Computed values

Calculations on tetragonal Cd2Hg3Te5 (space group I-4m2) with WC (remark: without LO-TO splitting) yield a highest optical phonon frequency at Γ of 157 cm^-1.
Calculations on tetragonal Ge9Si (space group I-4) with PET-OMAD-S (machine-learned potential) (remark: without LO-TO splitting) yield a highest optical phonon frequency at Γ of 370 cm^-1.
Calculations on trigonal Ca3Al3Ge2NbO14 (space group P321) with MACE-MPA-0 (machine-learned potential) (remark: without LO-TO splitting) yield a highest optical phonon frequency at Γ of 811 cm^-1.
Calculations on monoclinic B6As5Sb (space group Cm) with PET-OMAD-S (machine-learned potential) (remark: without LO-TO splitting) yield a highest optical phonon frequency at Γ of 711 cm^-1.
With DFT-PBEsol, we obtain for cubic V3Mo5 (space group Im-3m) (remark: without LO-TO splitting) a highest optical phonon frequency at Γ of 298 cm^-1.
With PET-OMat-S (machine-learned potential), we obtain for trigonal SnSi5Ge6 (space group P3m1) (remark: without LO-TO splitting) a highest optical phonon frequency at Γ of 452 cm^-1.
Calculations on tetragonal CsRbH2 (space group P4/mmm) with DFT-PBEsol (remark: without LO-TO splitting) yield a highest optical phonon frequency at Γ of 716 cm^-1.
With MACE-MPA-0 (machine-learned potential), we obtain for rhombohedral In4AlP2As3 (space group R3m) (remark: without LO-TO splitting) a highest optical phonon frequency at Γ of 398 cm^-1.
With PET-OMAD-S (machine-learned potential), we obtain for Pb3Hg2S2Te3 (space group Cm) (remark: without LO-TO splitting) a highest optical phonon frequency at Γ of 199 cm^-1.
Calculations on orthorhombic NiCuAl3 (space group Imm2) with PET-OMat-S (machine-learned potential) (remark: doubtful: it relaxed to a cell whose proportions differ from the given one's by over 8%; without LO-TO splitting) yield a highest optical phonon frequency at Γ of 389 cm^-1.
With DFT-PBEsol, we obtain for tetragonal W3Ge4 (space group I4/mmm) (remark: without LO-TO splitting) a highest optical phonon frequency at Γ of 265 cm^-1.
With EAM (force field), we obtain for hexagonal Co4PdPt3 (space group P-6m2) (remark: without LO-TO splitting) a highest optical phonon frequency at Γ of 275 cm^-1.
With DFT-PBEsol, we obtain for trigonal BaGe4O9 (space group P321) (remark: without LO-TO splitting) a highest optical phonon frequency at Γ of 867 cm^-1.
With DFT-PBEsol, we obtain for rhombohedral ScInGaAlS6 (space group R3) (remark: without LO-TO splitting) a highest optical phonon frequency at Γ of 341 cm^-1.
With DFT-PBEsol, we obtain for tetragonal V2PdAg (space group P4/mmm) (remark: without LO-TO splitting) a highest optical phonon frequency at Γ of 243 cm^-1.
With hybrid DFT (HSE06), we obtain for rhombohedral LaPdCuLi (space group R3m) (remark: without LO-TO splitting) a highest optical phonon frequency at Γ of 400 cm^-1.